DFT results

With RPBE//rev-vdW-DF2, we obtain for CH₃CHCH* → CH₃CCH* + H* on Ru(0001) (remark: not checked against measurements) a ΔE of reaction with adsorbates at infinite separation of -0.42 eV.